Relaxed structures from a DFT study of interstitial O near the interface of amorphous HfO2 on amorphous InGaZnO4

They can include metastable forms and reference structures, such as a clean host or a free molecule. Learned potentials proposed many of the starting structures, and made any amorphous part.

A periodic cell (Ga40Hf80In40O321Zn40, charge +1, net moment 1 μB), relaxed in HSE06:
521
Lattice="11 11 0 -11 11 0 0 0 26.3517" pbc="T T T"
O -3.125 12.047 0.035
O -4.928 8.39 0.111
O 6.022 8.397 0.132
O 7.843 12.03 0.05
In -9.266 9.342 0.215
In 1.699 9.35 0.251
O -5.79 11.059 0.443
O 4.37 16.732 0.425
O 5.158 11.1 0.466
Ga 0.956 4.367 0.711
O 4.426 4.793 0.742
O -7.562 8.294 0.652
O 3.4 8.308 0.683
Ga 0.858 15.354 0.716
In -1.531 2.193 0.845
O -0.544 5.647 0.93
O 4.444 6.078 0.855
In -1.486 13.16 0.876
O -0.632 16.637 0.887
Zn -5.744 13.006 0.982
Zn 5.232 13.036 1.01
O 0.174 8.028 1.108
O 0.19 19.003 1.106
O -3.328 9.791 1.52
O 7.652 9.767 1.52
Zn -4.013 7.49 1.607
O -3.795 5.417 1.698
Zn 6.976 7.606 1.691
O -3.818 16.491 1.72
In -6.161 9.572 1.81
In 4.785 9.588 1.799
O -10.23 10.331 1.817
O 1.928 5.486 1.94
In -1.302 9.554 1.869
O 0.71 10.346 1.852
In -9.086 12.063 1.911
In 1.875 12.063 1.918
In -1.28 20.602 1.855
O 0.932 2.943 2.031
O 0.782 13.876 2
O 1.841 16.397 1.959
Zn -3.729 11.606 2.058
Zn 7.266 11.593 2.053
Ga -1.991 5.503 2.247
O -7.304 13.145 2.2
O 3.65 13.151 2.211
In 3.639 17.619 2.191
O -2.203 7.455 2.33
O 6.647 13.442 2.34
O -4.365 13.464 2.317
Ga -1.996 16.565 2.269
Ga 0.581 6.75 2.389
Ga 0.655 17.797 2.445
O -2.201 18.495 2.36
O -1.725 3.646 2.61
O 9.274 11.862 2.613
O -1.758 14.72 2.64
O -1.773 11.948 2.672
In 3.513 6.777 2.754
O -5.642 7.762 2.776
O 3.157 10.436 2.847
O -7.787 10.453 2.823
Zn 2.975 3.796 2.865
O 5.349 7.856 2.904
Zn 2.941 14.791 2.89
Zn -4.828 15.238 2.893
Zn 6.187 15.219 2.926
O 1.991 18.85 3.095
O 1.788 7.867 3.23
O -5.132 10.871 3.389
O 5.845 10.878 3.379
O 4.492 15.904 3.452
O 4.512 4.9 3.557
O -0.551 5.912 3.632
Ga -9.379 9.633 3.563
Ga 1.522 9.683 3.611
O -0.511 16.964 3.642
Zn -6.761 11.938 3.717
Zn 4.206 11.92 3.723
In 0.136 3.862 3.8
Zn -2.856 13.496 3.81
Zn 8.155 13.471 3.826
In 0.105 14.877 3.796
O -0.707 9.353 3.937
O -0.63 20.331 3.909
O -9.765 11.636 4.088
O 1.197 11.638 4.116
O -3.335 6.013 4.541
In -1.878 7.62 4.523
In -1.827 18.646 4.536
O 2.022 4.107 4.564
In -0.832 11.431 4.617
In 10.209 11.405 4.585
O 1.996 15.033 4.582
O -3.304 17.052 4.587
In -5.205 7.21 4.747
Ga -4.159 10.398 4.848
Ga 6.855 10.434 4.819
O 3.683 6.876 4.949
In 5.875 7.275 4.851
O 3.686 17.863 4.936
O -3.71 8.669 4.975
O 7.364 8.729 5.005
O -4.216 14.307 5.026
O 6.772 14.306 5.01
O -0.764 2.655 5.192
O 8.187 11.724 5.213
O -0.787 13.671 5.202
O -2.837 11.691 5.253
O -8.93 9.454 5.42
O -7.254 12.728 5.401
O 3.74 12.699 5.412
O 2.05 9.47 5.453
In 3.628 15.87 5.54
In 3.67 4.824 5.578
Ga -3.742 4.836 5.894
Ga -3.731 15.838 5.9
Ga -7.991 8.044 6.12
Ga 2.995 8.067 6.144
In -8.973 11.625 6.086
In 2.013 11.637 6.109
Zn -5.549 13.161 6.059
Zn 5.436 13.18 6.058
O -5.365 5.635 6.3
O 5.648 5.664 6.317
O -5.032 11.098 6.327
O 5.988 11.109 6.311
O -1.074 7.511 6.463
O -0.051 10.767 6.507
O -1.065 18.521 6.484
O -0.035 21.76 6.488
O -6.241 8.487 6.715
O 4.773 8.486 6.694
Zn 0.377 8.815 6.779
Zn 0.402 19.812 6.779
Ga -0.353 3.059 6.946
Ga -0.362 14.064 6.953
Ga -3.261 11.984 7.102
Ga 7.748 11.993 7.08
O 0.078 4.773 7.431
O -2.667 4.901 7.395
O 1.835 7.44 7.39
O 0.073 15.776 7.436
O -2.671 15.906 7.411
O 1.835 18.443 7.379
Ga -6.126 10.154 7.473
Ga 4.89 10.168 7.454
O 1.01 1.929 7.598
O 3.311 4.531 7.581
Ga -1.235 6.097 7.583
O 1.003 12.935 7.606
O 3.298 15.524 7.558
Ga -1.236 17.102 7.594
Zn -5.457 6.976 7.731
O -7.869 10.713 7.7
O 3.142 10.701 7.7
O -4.523 13.259 7.704
O 6.482 13.263 7.692
O -1.797 2.179 7.763
Zn 5.535 6.98 7.768
O -1.802 13.179 7.777
Zn 1.748 5.619 8.097
O -2.551 10.603 8.088
O 8.455 10.603 8.059
Zn 1.75 16.624 8.086
In -0.612 11.392 8.446
In 10.392 11.389 8.427
O -3.824 7.294 8.695
O 7.175 7.305 8.706
O 0.593 9.534 8.838
O 0.588 20.535 8.835
In -3.199 3.466 8.926
In -3.203 14.468 8.932
O -5.257 10.418 9.04
O 5.752 10.421 9.022
Zn 2.029 2.258 9.167
Zn 2.027 13.273 9.169
Ga 4.201 4.541 9.284
O 4.499 6.447 9.283
O -0.758 6.668 9.33
In -3.452 9.201 9.273
In 7.553 9.216 9.268
Ga -8.631 9.997 9.253
Ga 2.374 10.001 9.258
Ga 4.202 15.54 9.251
O 4.505 17.439 9.264
O -0.765 17.67 9.341
Zn 5.502 12.396 9.45
Zn -5.501 12.394 9.456
O 3.935 13.692 9.546
O -7.066 13.689 9.554
O -7.376 8.904 10.009
O 3.626 8.911 10.023
O -4.9 15.497 10.009
O 6.105 15.486 9.997
O 2.396 5.398 10.116
Ga -0.109 8.328 10.067
O 2.393 16.4 10.108
Ga -0.112 19.331 10.067
O -8.851 11.467 10.277
O 2.145 11.475 10.274
O -3.828 12.968 10.287
O 7.177 12.962 10.282
O -0.911 11.91 10.404
O 10.092 11.904 10.389
In -4.68 6.602 10.548
Ga 3.149 18.136 10.546
O -2 3.965 10.609
In 6.322 6.616 10.565
Ga 3.145 7.142 10.56
O -1.733 9.016 10.598
O -2.013 14.969 10.624
O -1.735 20.025 10.596
Ga -1.387 5.691 10.784
Ga -1.389 16.692 10.794
O 1.356 2.752 10.948
O 1.351 13.757 10.95
O 1.38 7.895 11.073
O -4.529 8.777 11.085
O 6.475 8.791 11.086
Ga -6.097 9.84 11.107
Ga 4.903 9.843 11.121
O 1.379 18.898 11.069
O -5.972 11.665 11.302
O 5.024 11.669 11.291
In -2.678 11.687 11.373
In 8.333 11.69 11.376
Ga 1.695 4.406 11.635
O -2.836 6.436 11.612
Zn -10.357 11.606 11.553
Zn 0.645 11.611 11.559
In -7.621 12.845 11.573
In 3.376 12.849 11.571
Ga 1.696 15.413 11.632
O -2.835 17.444 11.621
Zn -4.211 14.377 11.7
Zn 6.778 14.367 11.695
O -0.012 5.209 11.903
O -6.462 6.731 11.872
O 4.537 6.743 11.882
O -0.012 16.206 11.907
O 3.482 3.919 12.152
O 3.476 14.917 12.155
In -1.142 3.251 12.476
In -2.426 8.448 12.536
In -1.137 14.246 12.479
In -2.421 19.457 12.538
O 0.291 9.95 12.567
O 0.281 20.948 12.567
O -6.774 9.411 12.785
O 4.237 9.424 12.803
Ga 4.454 5.228 12.888
O -3.067 13.178 12.896
O 7.93 13.18 12.896
Ga 4.457 16.221 12.887
Ga 1.04 8.321 12.96
O -2.918 10.511 13.007
O 8.092 10.518 13.014
Ga 1.037 19.318 12.954
O -0.235 1.566 13.182
O -0.229 12.564 13.192
O -4.818 15.542 13.155
O 6.178 15.531 13.153
O -8.372 12.017 13.313
O 2.634 12.024 13.319
O -0.623 7.484 13.354
O 1.997 17.694 13.446
O -0.625 18.481 13.352
O 2 6.699 13.451
Zn -5.481 8.264 13.495
Zn 5.527 8.277 13.515
O 1.152 3.917 13.588
O 1.15 14.914 13.595
Zn -3.254 5.804 13.722
Zn -3.241 16.816 13.729
O -3.775 7.641 13.833
O 7.232 7.651 13.839
Zn 10.268 10.727 13.949
O -1.62 4.615 13.993
Zn -0.724 10.723 13.95
O -1.621 15.611 13.996
Hf 0.218 5.729 14.128
Zn -7.747 10.319 14.136
Hf 0.217 16.726 14.129
Zn 3.254 10.329 14.151
Hf 1.417 2.118 14.455
Hf 1.423 13.12 14.465
Hf -3.577 11.967 14.622
Hf 7.425 11.976 14.633
O 4.254 5.517 14.715
O 1.84 8.852 14.747
O 4.249 16.511 14.714
O 1.835 19.847 14.739
O -5.343 13.257 15.061
O 5.657 13.26 15.081
Hf 2.982 7.138 15.268
O -6.292 8.199 15.326
O 4.71 8.208 15.339
Hf 2.98 18.131 15.261
O -2.036 10.887 15.383
O 8.965 10.894 15.393
Hf -5.326 15.237 15.379
Hf 5.664 15.238 15.403
O -10.341 11.311 15.515
O 0.664 11.311 15.518
O -3.661 5.195 15.679
O -4.914 10.82 15.707
O 6.092 10.831 15.725
O -2.567 13.355 15.719
O 8.44 13.358 15.727
O -3.658 16.205 15.686
O 1.643 5.663 15.824
O -8.13 13.616 15.825
O 2.87 13.612 15.848
O 1.639 16.662 15.823
O 0.098 2.789 15.93
O -0.799 6.009 15.916
O 0.093 13.784 15.937
O -0.802 17.006 15.917
O -7.661 10.731 16.044
O 3.345 10.738 16.06
Hf -1.819 4.272 16.197
Hf -1.813 15.264 16.198
Hf -6.483 12.252 16.497
Hf 4.52 12.261 16.525
Hf -0.994 1.155 16.583
Hf -1.001 12.15 16.573
Hf -9.698 9.718 16.697
Hf 1.307 9.728 16.715
Hf -5.159 9.026 16.769
Hf 5.838 9.04 16.784
O -3.484 8.037 16.94
O 7.509 8.032 16.946
O 2.401 7.85 17.14
O -0.192 8.249 17.142
O 2.398 18.842 17.131
O -0.196 19.248 17.137
O -5.616 15.285 17.315
O 5.384 15.274 17.339
Hf 0.598 6.396 17.446
Hf 0.598 17.398 17.446
Hf 1.76 3.341 17.46
Hf 1.757 14.336 17.481
O -0.124 4.326 17.654
O -0.121 15.328 17.654
O -0.525 10.593 17.819
O 10.461 10.588 17.822
O -5.906 7.397 17.911
O 5.093 7.407 17.916
O -2.692 4.611 17.968
O -5.153 12.445 18.013
O 5.842 12.463 18.043
O -2.69 15.613 17.969
Hf -1.955 8.735 18.142
Hf -4.24 17.113 18.127
Hf -1.957 19.746 18.142
Hf -4.255 6.098 18.162
O -7.529 13.26 18.226
O -1.668 1.968 18.313
O -8.749 10.229 18.336
O -1.664 12.972 18.3
O 3.466 13.272 18.26
O 2.254 10.245 18.355
O 2.096 5.136 18.545
O -5.898 9.901 18.512
O 5.091 9.917 18.522
O 1.033 1.945 18.613
O -3.038 10.386 18.558
O 7.949 10.385 18.568
O 2.096 16.132 18.553
O 1.03 12.962 18.659
Hf -7.459 8.481 19.004
Hf 3.535 8.49 19.006
Hf -5.771 14.196 19.092
O -2.872 7.168 19.205
Hf 5.208 14.206 19.151
O -2.878 18.174 19.207
Hf -1.18 3.77 19.308
O -0.408 6.109 19.334
Hf -1.176 14.774 19.308
O -0.419 17.108 19.33
Hf -1.332 11.406 19.637
Hf 9.652 11.402 19.646
Hf -8.462 11.817 19.634
O -5.162 5.276 19.705
O 1.67 7.75 19.7
Hf -4.685 11.224 19.724
Hf 6.299 11.246 19.744
Hf 2.551 11.83 19.676
O -5.139 16.279 19.684
O 1.661 18.749 19.682
O -1.009 8.917 19.976
O -1.028 19.925 19.98
O -4.168 13.482 20.139
O 6.826 13.491 20.17
O -6.455 12.238 20.332
Hf 1.38 5.747 20.374
O 4.545 12.264 20.369
Hf 1.371 16.747 20.375
O -2.359 4.764 20.559
O -8.023 9.902 20.603
O 2.979 9.907 20.621
O -10.495 11.15 20.596
O 0.509 11.156 20.618
O -2.356 15.767 20.568
O 0.43 4.005 20.713
O -6.746 7.584 20.66
O 4.27 7.587 20.655
O -6.859 14.814 20.685
O 0.42 15.012 20.727
O -1.309 2.183 20.769
O -1.309 13.185 20.752
O 4.161 14.824 20.793
Hf -1.733 6.681 20.921
O -2.895 11.146 20.913
O 8.091 11.154 20.926
Hf -1.753 17.687 20.919
Hf 0.803 20.103 21.022
Hf 0.792 9.098 21.054
O -8.742 12.968 21.336
O -5.02 9.91 21.435
O 5.974 9.912 21.44
O 2.264 12.987 21.375
Hf 4.684 5.687 21.503
Hf 4.664 16.713 21.597
Hf -3.494 3.542 21.736
Hf -3.492 14.519 21.715
O 0.155 18.015 21.747
O 0.182 6.996 21.769
Hf 0.379 2.215 21.86
O -3.093 7.814 21.86
Hf 0.375 13.206 21.86
O -3.122 18.803 21.887
O 2.564 5.904 21.985
O 2.535 16.921 21.988
Hf -6.823 9.208 22.242
Hf 4.175 9.224 22.234
Hf -6.875 13.27 22.2
O -4.494 5.206 22.288
Hf 4.109 13.329 22.312
O -4.51 16.192 22.289
Hf -3.112 9.765 22.39
Hf 7.881 9.77 22.397
O 2.093 8.638 22.609
O -0.918 9.532 22.566
O 2.071 19.675 22.599
O -0.963 20.542 22.576
O -6.98 11.217 22.821
O 4.012 11.22 22.835
O -4.852 13.377 22.823
O -2.037 5.646 22.874
O 6.137 13.413 22.877
O -2.079 16.654 22.9
O 4.16 4.24 23.054
O -5.919 7.385 23.093
O 5.077 7.364 23.112
O -2.317 13.888 23.231
O 4.142 15.285 23.213
O -2.343 2.923 23.279
O 0.598 0.806 23.446
Hf 1.523 17.955 23.447
O 0.36 3.373 23.518
Hf 1.578 6.91 23.461
O 0.612 11.809 23.454
O 0.374 14.373 23.517
Hf -3.741 6.711 23.562
Hf -3.809 17.717 23.554
O -2.476 11.098 23.991
O 8.481 11.104 24.008
O -3.725 8.729 24.116
O 7.198 8.753 24.117
O -7.756 13.155 24.208
O 3.243 13.114 24.292
Hf -1.307 15.384 24.305
Hf -1.315 4.418 24.357
Hf -0.603 10.407 24.359
Hf 10.376 10.417 24.361
O -7.028 9.287 24.503
O 3.951 9.274 24.482
O -4.857 11.228 24.513
O 0.118 6.009 24.597
O 6.093 11.304 24.57
Hf -3.724 12.959 24.552
Hf 7.271 12.991 24.58
O 0.061 17.028 24.587
O 2.953 17.349 24.696
O 2.995 6.267 24.798
Hf -6.848 11.265 24.842
O -5.097 5.844 24.893
O 0.631 8.624 24.889
Hf 4.101 11.258 24.859
O 0.604 19.641 24.89
Hf 1.169 2.064 25
Hf 4.03 4.12 24.965
O 5.768 5.771 24.994
Hf 1.185 13.062 25.007
Hf 3.986 15.369 25.175
O -2.478 6.298 25.274
Hf -6.413 7.433 25.31
Hf 4.545 7.487 25.28
O -2.582 17.394 25.296
O -5.491 13.807 25.563
O -2.792 14.601 25.569
O -2.743 3.561 25.658
O 5.555 14.077 25.731
Hf -0.829 7.285 25.842
Hf -3.72 10.002 25.779
Hf 7.255 10.015 25.782
O -0.251 0.836 25.899
O 2.271 3.68 25.935
O -1.697 9.233 25.868
O -0.226 11.816 25.908
O -0.282 14.352 25.939
Hf -0.859 18.287 25.861
O -1.716 20.252 25.878
O -0.234 3.373 25.97
O 2.235 14.703 25.989
O -8.617 11.422 26.081
O 2.361 11.396 26.116
Zn -4.138 4.819 26.245
Zn -3.902 16.03 26.209
